Calculated properties

BaIrAlO6 (space group P-31m) | SevenNet-l3i5 (machine-learned potential) | shear modulus (Hill average): 29.34 GPa | Young's modulus (Hill average): 77.76 GPa | highest zone-centre vibration of the computed cell: 615.8 cm⁻¹ | energy relative to the P312 order: 106.6 meV/atom | Poisson's ratio (Hill average): 0.325 | longitudinal speed of sound in a polycrystal: 4.481 km/s
Ba4Sn (space group I4/m) | PET-OMAD-S (machine-learned potential) (remark: doubtful: it relaxed to a cell whose proportions differ from the given one's by over 8%) | shear modulus (Hill average): 6.59 GPa | Young's modulus (Hill average): 16.21 GPa | elastic constant C11: 13.95 GPa | elastic constant C12: 7.77 GPa | elastic constant C13: 4.36 GPa | elastic constant C33: 32.53 GPa
Zn3N2 (zinc nitride) (space group P63/mmc) | PET-OMAD-S (machine-learned potential) | shear modulus (Hill average): 59.46 GPa | Young's modulus (Hill average): 157.2 GPa | elastic constant C11: 241.3 GPa | elastic constant C12: 133.4 GPa | elastic constant C13: 85.79 GPa | elastic constant C33: 236.7 GPa
Sc2NbSb (space group Ama2) | PET-OMAD-S (machine-learned potential) | shear modulus (Hill average): 25.59 GPa | Young's modulus (Hill average): 70.00 GPa | Poisson's ratio (Hill average): 0.368 | longitudinal speed of sound in a polycrystal: 4.406 km/s | transverse speed of sound in a polycrystal: 2.016 km/s | elastic Debye temperature: 248.9 K
LaYH2I4 (space group C2/m) | PET-OMat-S+D3(BJ) (machine-learned potential) | shear modulus (Hill average): 17.48 GPa | Young's modulus (Hill average): 43.52 GPa | Poisson's ratio (Hill average): 0.245
Au3Cu2 (space group R-3m) | MACE-MPA-0 (machine-learned potential) | shear modulus (Hill average): 24.73 GPa | Young's modulus (Hill average): 69.74 GPa | elastic constant C11: 186.1 GPa | elastic constant C12: 120.3 GPa | elastic constant C13: 98.21 GPa | elastic constant C33: 165.5 GPa
In2AlN2Sb (space group P-3m1) | PET-OMat-S (machine-learned potential) | shear modulus (Hill average): 15.48 GPa | Young's modulus (Hill average): 44.03 GPa | elastic constant C11: 158.4 GPa | elastic constant C12: 99.71 GPa | elastic constant C13: 35.55 GPa | elastic constant C33: 190.9 GPa
CoNi3Ag2 (space group P3m1) | EAM (force field) | shear modulus (Hill average): 40.37 GPa | Young's modulus (Hill average): 109.1 GPa | elastic constant C11: 183.2 GPa | elastic constant C12: 92.28 GPa | elastic constant C13: 83.40 GPa | elastic constant C33: 221.3 GPa
AgAlS2 (silver aluminum sulfide) (space group P3m1) | DFT-r2SCAN | shear modulus (Hill average): 34.26 GPa | Young's modulus (Hill average): 90.57 GPa | elastic constant C11: 136.0 GPa | elastic constant C12: 53.97 GPa | elastic constant C13: 50.19 GPa
Rh7Ag (space group Fm-3m) | PET-OMAD-S (machine-learned potential) | shear modulus (Hill average): 142.3 GPa | Young's modulus (Hill average): 362.7 GPa | elastic constant C11: 406.9 GPa | elastic constant C12: 199.3 GPa | elastic constant C44: 175.7 GPa | Poisson's ratio (Hill average): 0.275
alpha-mercury sulfide | DFT (LDA) | shear modulus (Hill average): 17.97 GPa | Young's modulus (Hill average): 46.08 GPa | elastic constant C11: 55.35 GPa | elastic constant C12: 17.17 GPa | elastic constant C13: 27.64 GPa [experimental value: C11 35.36 GPa (cinnabar, single crystal), C12 7.02 GPa (cinnabar, single crystal), C13 8.66 GPa (α (cinnabar), single crystal, constant electric field)]
Pd4Cu5 (space group I4/mmm) | EAM (force field) | shear modulus (Hill average): 36.40 GPa | Young's modulus (Hill average): 100.8 GPa | elastic constant C11: 211.9 GPa | elastic constant C12: 91.20 GPa | elastic constant C13: 134.5 GPa | elastic constant C33: 163.4 GPa
FePdCu2 (space group I-4m2) | EAM (force field) | shear modulus (Hill average): 33.90 GPa | Young's modulus (Hill average): 93.78 GPa | elastic constant C11: 152.9 GPa | elastic constant C12: 118.6 GPa | elastic constant C13: 128.0 GPa | elastic constant C33: 150.9 GPa
Ta3Co4Ge4 (space group Immm) | SevenNet-l3i5 (machine-learned potential) | shear modulus (Hill average): 54.59 GPa | Young's modulus (Hill average): 150.5 GPa | Poisson's ratio (Hill average): 0.378 | longitudinal speed of sound in a polycrystal: 4.926 km/s | transverse speed of sound in a polycrystal: 2.179 km/s | elastic Debye temperature: 303.5 K
ZrMn6GaSi5 (space group P-6m2) | SevenNet-0 (machine-learned potential) | shear modulus (Hill average): 55.81 GPa | Young's modulus (Hill average): 151.3 GPa | elastic constant C11: 220.1 GPa | elastic constant C12: 142.1 GPa | elastic constant C13: 119.5 GPa | elastic constant C33: 406.5 GPa
Mg2TiPN4 (space group Fmm2) | MACE-MPA-0 (machine-learned potential) | shear modulus (Hill average): 62.78 GPa | Young's modulus (Hill average): 163.6 GPa | highest zone-centre vibration of the computed cell: 723.1 cm⁻¹ | Poisson's ratio (Hill average): 0.303 | longitudinal speed of sound in a polycrystal: 8.235 km/s | transverse speed of sound in a polycrystal: 4.376 km/s
Ru3Rh4Co (space group Amm2) | SevenNet-l3i5 (machine-learned potential) | shear modulus (Hill average): 84.63 GPa | Young's modulus (Hill average): 228.8 GPa | Poisson's ratio (Hill average): 0.352 | longitudinal speed of sound in a polycrystal: 5.630 km/s | transverse speed of sound in a polycrystal: 2.691 km/s | elastic Debye temperature: 376.1 K
Lu2CuO4 (space group I4/mmm) | MACE-MPA-0 (machine-learned potential) | shear modulus (Hill average): 54.80 GPa | Young's modulus (Hill average): 147.6 GPa | elastic constant C11: 305.4 GPa | elastic constant C12: 166.2 GPa | elastic constant C13: 58.27 GPa | elastic constant C33: 284.7 GPa
Cs3Na3Sb2 (space group P3m1) | MACE-MPA-0 (machine-learned potential) | shear modulus (Hill average): 6.33 GPa | Young's modulus (Hill average): 15.64 GPa | elastic constant C11: 25.20 GPa | elastic constant C12: 7.86 GPa | elastic constant C13: 4.94 GPa | elastic constant C33: 11.04 GPa
PbLaFeSnO6 (space group Pc) | DFT-r2SCAN (remark: not the ground state) | shear modulus (Hill average): 71.07 GPa | Young's modulus (Hill average): 186.9 GPa | largest spin moment on one atom: 4.047 μB | Poisson's ratio (Hill average): 0.315 | longitudinal speed of sound in a polycrystal: 5.758 km/s | transverse speed of sound in a polycrystal: 2.994 km/s
RhPdNi2Ge2 (space group P4mm) | MACE-MPA-0 (machine-learned potential) | shear modulus (Hill average): 45.92 GPa | Young's modulus (Hill average): 126.1 GPa | elastic constant C11: 193.4 GPa | elastic constant C12: 160.3 GPa | elastic constant C13: 127.3 GPa | elastic constant C33: 275.8 GPa
Ag5Al7 (space group Amm2) | MACE-MPA-0 (machine-learned potential) | shear modulus (Hill average): 22.57 GPa | Young's modulus (Hill average): 61.89 GPa | Poisson's ratio (Hill average): 0.371 | longitudinal speed of sound in a polycrystal: 4.278 km/s | transverse speed of sound in a polycrystal: 1.937 km/s | elastic Debye temperature: 254.1 K
ZnNiO2 (space group Pmmm) | PET-OMat-S (machine-learned potential) | shear modulus (Hill average): 73.02 GPa | Young's modulus (Hill average): 194.1 GPa | highest zone-centre vibration of the computed cell: 505.7 cm⁻¹ | Poisson's ratio (Hill average): 0.329 | longitudinal speed of sound in a polycrystal: 6.597 km/s | transverse speed of sound in a polycrystal: 3.328 km/s
Mg5BeNiSe8 (space group Immm) | PET-MAD-S 1.6 (machine-learned potential) | shear modulus (Hill average): 36.13 GPa | Young's modulus (Hill average): 89.46 GPa | Poisson's ratio (Hill average): 0.238 | longitudinal speed of sound in a polycrystal: 4.851 km/s | transverse speed of sound in a polycrystal: 2.845 km/s | elastic Debye temperature: 343.9 K
Rb2MnF4 (rubidium tetrafluoromanganate(II)) (space group I4/mmm) | DFT-PBEsol | shear modulus (Hill average): 19.38 GPa | Young's modulus (Hill average): 50.73 GPa | elastic constant C11: 78.40 GPa | elastic constant C12: 23.71 GPa | elastic constant C13: 29.24 GPa | elastic constant C33: 76.82 GPa
LuYAl6 (space group P4/mmm) | PET-OMAD-S (machine-learned potential) | shear modulus (Hill average): 56.55 GPa | Young's modulus (Hill average): 133.9 GPa | elastic constant C11: 136.9 GPa | elastic constant C12: 35.41 GPa | elastic constant C13: 38.61 GPa | elastic constant C33: 135.6 GPa
AgHg2GaTe4 (space group I-4) | MACE-MPA-0 (machine-learned potential) | shear modulus (Hill average): 13.10 GPa | Young's modulus (Hill average): 34.88 GPa | elastic constant C11: 44.95 GPa | elastic constant C12: 29.09 GPa | elastic constant C13: 29.48 GPa | elastic constant C33: 44.17 GPa
CuGaSiSe4 (space group Aem2) | PET-OMat-S (machine-learned potential) | shear modulus (Hill average): 20.78 GPa | Young's modulus (Hill average): 52.11 GPa | highest zone-centre vibration of the computed cell: 421.2 cm⁻¹ | energy relative to the I-4 order: 37.81 meV/atom | Poisson's ratio (Hill average): 0.254 | longitudinal speed of sound in a polycrystal: 3.665 km/s
Nb3Zn2 (space group I4/mmm) | PET-MAD-S 1.6 (machine-learned potential) | shear modulus (Hill average): 29.24 GPa | Young's modulus (Hill average): 81.25 GPa | elastic constant C11: 163.5 GPa | elastic constant C12: 107.7 GPa | elastic constant C13: 86.90 GPa | elastic constant C33: 211.8 GPa
Sr2Nb2O7 (strontium pyroniobate) (space group C2/m) | DFT-PBEsol | shear modulus (Hill average): 23.36 GPa | Young's modulus (Hill average): 64.13 GPa | Poisson's ratio (Hill average): 0.373 | longitudinal speed of sound in a polycrystal: 5.331 km/s | transverse speed of sound in a polycrystal: 2.400 km/s
Na4Co7O16 (space group P21) | PET-OMat-S (machine-learned potential) | shear modulus (Hill average): 34.94 GPa | Young's modulus (Hill average): 93.29 GPa | Poisson's ratio (Hill average): 0.335 | longitudinal speed of sound in a polycrystal: 5.808 km/s | transverse speed of sound in a polycrystal: 2.894 km/s | elastic Debye temperature: 432.0 K
Sr2ScInTe4 (space group P2/m) | DFT-PBEsol | shear modulus (Hill average): 22.91 GPa | Young's modulus (Hill average): 57.33 GPa | Poisson's ratio (Hill average): 0.251 | longitudinal speed of sound in a polycrystal: 3.553 km/s | transverse speed of sound in a polycrystal: 2.048 km/s | elastic Debye temperature: 212.9 K